Computed values

## trigonal Sc2Ni6Al (P-3m1)
r2SCAN results
quadrupole coupling size (Ni): 10.7 MHz
highest NQR line (Ni): 5.34 MHz
field gradient Vzz (Al): -2.13 ×10²¹ V/m²
field gradient's asymmetry (Al): 0.00
quadrupole coupling size (Al): 7.56 MHz
highest NQR line (Al): 2.27 MHz

## Hf3Rh2Si3 (Cmcm)
r2SCAN results
states at the Fermi level: 0.55 per eV per atom

## orthorhombic NpRu2RhB2 (Cmmm)
r2SCAN results
unscreened plasma energy of free electrons: 3.65 eV
least unscreened plasma energy over polarisations: 3.07 eV
lowest plasmon: 15.62 eV
sunlight absorbed by an opaque piece: 44 %
daylight through a 10 nm film: 23 %
width of hyperbolic range: 0.00 eV

## trigonal Pd7Au2 (P-31m)
r2SCAN results
mean Bader basin volume (Pd): 15.1 Å³
mean Bader basin volume (Au): 16.9 Å³

## PdPt2Zn (Cmmm)
r2SCAN results
energy of formation: -0.35 eV/atom

## rhombohedral ordered Sr0.75Ca0.25Br2 (R-3m)
r²SCAN+rVV10 results
mean Bader basin volume (Sr): 19.6 Å³
mean Bader basin volume (Ca): 14.1 Å³
mean Bader basin volume (Br): 42.4 Å³

## ScMgAgAu (F-43m)
r2SCAN results
interband ε2 (0.5 eV): 90
interband ε2 (0.75 eV): 54
interband ε2 (1 eV): 23
interband ε2 (1.25 eV): 11
interband ε2 (1.5 eV): 7.3
interband ε2 (2 eV): 7.5

## orthorhombic RbLa2Br7 (Cmmm)
r²SCAN with spin–orbit coupling results
valence spin splitting: 0.00 meV
valence spin splitting coefficient α: 0.00 eV Å
conduction spin splitting: 0.00 meV
conduction spin splitting coefficient α: 0.00 eV Å